Computed values

ZrSnS (P4/nmm), (211) surface
functional: r2SCAN+rVV10
surface energy: 0.64 J/m2

La13Bi11O24Se12 (Amm2)
functional: hybrid DFT (HSE06)
calculated band gap: 2.76 eV

Sb2Se5 (antimony pentaselenide) (P21, No. 4)
functional: r2SCAN+rVV10
volume: 28.9 Å³/atom

K2S4Se (P41212, No. 92)
functional: a learned potential, on a structure that the potential relaxed and DFT didn't
volume by a learned potential, on a structure that it relaxed and DFT didn't: 28.71 Å³ per atom
formation energy by a learned potential, on a structure that it relaxed and DFT didn't: -0.682 eV per atom
energy above rivals by a learned potential, on a structure that it relaxed and DFT didn't: 21 meV per atom

AcScO3 (R-3c)
functional: r2SCAN+rVV10
density: 7.74 g/cm³
energy above competing phases: 7 meV/atom
cohesive energy: 7.21 eV/atom

half-Heusler ScPtSb (F-43m)
functional: r2SCAN's bands fitted to HSE06's (with spin-orbit coupling)
band gap of the bands used, in HSE06 with spin-orbit coupling: 0.79 eV

AlGaH2Nb2Ti4 (I4/mmm, No. 139)
functional: DFT (PBEsol)
density: 5.94 g/cm³
energy above competing phases: 36 meV/atom
states at Fermi level: 0.85 per eV per atom

GaVO4 (gallium vanadate) (Pa-3, No. 205)
functional: hybrid DFT (HSE06)
calculated band gap: 5.35 eV

Fe3O3Se2Sr2 (Pbam, No. 55)
functional: DFT (r2SCAN)
energy of formation: -1.72 eV/atom

Ga2InOs (P-421m, No. 113), temperature: 300, bands: hse06, carriers: holes, doping: 19
functional: strained cells' levels (r2SCAN, without spin-orbit coupling)
holes' deformation potential: 1.1 eV

AlLiMg2Ni4O8 (I4/mmm, No. 139)
functional: r2SCAN+U
volume: 8.9 Å³/atom

AlAuMg (P4/nmm, No. 129), (001)-oriented surface
functional: DFT (r2SCAN)
surface energy: 0.79 J/m2

Au2BaGeS4 (I222, No. 23)
functional: DFT (r2SCAN)
shear modulus: 11 GPa
Young's modulus: 30 GPa

Li2PdH2 (I4/mmm)
functional: DFT (r2SCAN)
phonon-limited resistivity at 300 K along the best direction in r2SCAN: 7.42 μΩ cm
ratio of the highest to the lowest resistivity by direction in r2SCAN: 18.30
phonon-limited resistivity at 77 K by Ziman's formula in r2SCAN: 0.79 μΩ cm
rise of the phonon-limited resistivity with temperature at 300 K in r2SCAN: 0.559 % per K
Drude lifetime of the electrons at 300 K in r2SCAN: 42.7 fs
plasma energy in r2SCAN: 3.25 eV

VSe (vanadium monoselenide) (P63/mmc, No. 194)
functional: DFT (r2SCAN)
remark: without scattering by spins
lattice thermal conductivity along a at 300 K by the Boltzmann equation in r2SCAN: 15.30 W/(m K)
lattice thermal conductivity along b at 300 K by the Boltzmann equation in r2SCAN: 15.30 W/(m K)
lattice thermal conductivity along c at 300 K by the Boltzmann equation in r2SCAN: 23.91 W/(m K)
mean lattice thermal conductivity with one isotope of each element at 300 K by the Boltzmann equation in r2SCAN: 19.28 W/(m K)
lattice thermal conductivity in its best direction at 300 K by the Boltzmann equation in r2SCAN: 23.91 W/(m K)

wurtzite MgSe (P63mc), temperature: 300
functional: r2SCAN+rVV10
lattice thermal conductivity in its best direction at 300 K by the Boltzmann equation in r2SCAN: 26.20 W/(m K)
mean lattice thermal conductivity with one isotope of each element at 300 K by the Boltzmann equation in r2SCAN: 25.70 W/(m K)
share of the heat-carrying phonons' scattering that is by four-phonon collisions at 300 K by the Boltzmann equation in r2SCAN: 19.2 %
free path beyond which half of the heat is carried at 300 K by the Boltzmann equation in r2SCAN: 81.9 nm
lattice thermal conductivity along a at 300 K by the Boltzmann equation in r2SCAN: 22.12 W/(m K)
lattice thermal conductivity along b at 300 K by the Boltzmann equation in r2SCAN: 22.12 W/(m K)

GeNb5Sb2 (I4/mcm, No. 140), (112)-oriented surface
functional: r2SCAN+rVV10
work function: 3.87 eV

BaBr3Na (Pnma, No. 62)
functional: DFT (r2SCAN)
volume: 32.4 Å³/atom

CoLiPd2 (P-6m2, No. 187), double counting: fixed, bands: r2scan, kelvin: 600
functional: r2SCAN+DMFT at 600 K with a fixed double counting, paramagnetic, with an assumed rate for phonons
resistivity at 600 K by DMFT: 71 μΩ cm
Seebeck coefficient at 600 K by DMFT: -22 μV/K

Al2As2SZn (Cmc21, No. 36)
functional: hybrid DFT (HSE06)
calculated least direct gap: 2.95 eV
calculated band gap with spin-orbit coupling: 2.88 eV
density: 3.81 g/cm³
energy above competing phases: 15 meV/atom

PrOs4Si2 (Cmmm)
functional: Meep, on r2SCAN
contrast of the mask's dense lines: 94.0 %
mask's difference in best focus between two pitches: 6.6 nm

Ge3O8Si (Cmmm, No. 65), temperature: 300
functional: Boltzmann equation in the hybrid HSE06
mean lattice thermal conductivity at 300 K by the Boltzmann equation in HSE06: 39.76 W/(m K)
lattice thermal conductivity in its worst direction at 300 K by the Boltzmann equation in HSE06: 33.98 W/(m K)
ratio of the best direction's lattice thermal conductivity to the worst's at 300 K by the Boltzmann equation in HSE06: 1.42
mean width of the phonons, as a share of their frequency, at 300 K by the Boltzmann equation in HSE06: 0.79 %
share of the lattice thermal conductivity that is tunnelling between modes at 300 K by the Boltzmann equation in HSE06: 1.28 %

NaS4Sc3 (R-3m, No. 166)
functional: r2SCAN+rVV10
density: 3.19 g/cm³
energy above competing phases: 5 meV/atom
cohesive energy: 5.35 eV/atom
states at Fermi level: 0.34 per eV per atom

Sr2Pd2Al (Immm)
functional: DFT (r2SCAN)
calculated band gap: 0.00 eV